* Ru(0001) (clean surface), reaction Hf(MeCp)2Me(OMe) → C14H19HfO* + H* (by C-H scission; Hf(MeCp)2Me(OMe) = methoxo(methyl)bis(methylcyclopentadienyl)hafnium) at a full inhibitor layer of aniline (bound by aniline → C6H6N* + ½ H2; 1.9 per nm²), less one molecule per cell,, 1.57 nm² supercell: r2SCAN+rVV10 (remark: an unconfirmed saddle; other bonds change too) net Bader charge of the reacting C atom at the TS -0.44 e, net Bader charge of the reacting H atom at the TS -0.03 e
* a-SiO2 with an OH site density of 4.1 sites/nm², reaction [C5H8O2]H* + RuO4 → [C5H8O2]ORuO2(OH)* at a full inhibitor layer of pivalic acid (bound by tBuCOOH + OH* → C5H9O2* + H2O; 2.8 per nm²), less one molecule per cell,, 1.45 nm² supercell: r2SCAN+rVV10 (remark: one patch of a glass that a learned potential made; the slab has a lower form) net Bader charge of the reacting C atom at the TS -0.11 e, net Bader charge of the reacting H atom at the TS 0.43 e
* Mo(110) (clean surface), reaction HBpin → C6H12BO2* + H* (by C-H scission; HBpin = pinacolborane), 1.12 nm² supercell: r2SCAN+rVV10 net Bader charge of the reacting C atom at the TS -0.24 e, net Bader charge of the reacting H atom at the TS -0.22 e